Simulation summary

compound; space group; case; theory; result
Sr2FeNbO6; P4/mmm; on the lattice of Ba2FeNbO6; DFT (PBEsol); "density of states within about 0.2 eV of the Fermi energy 0.245 states/eV per atom; spin polarization near the Fermi level -45.61 %; largest atomic spin magnetic moment 3.360 μB"
AlBNP; P3m1; at 5 GPa; GW (G0W0@PBE); calculated energy gap 2.11 eV
TiTaC; P3m1; -; PET-OMat-S (machine-learned potential); E_f -0.64 eV/atom
TiHf2TaO8; Pmmm; -; PET-OMat-S (machine-learned potential); lowest zone-center optical phonon frequency (negative if imaginary) -52.88 cm⁻¹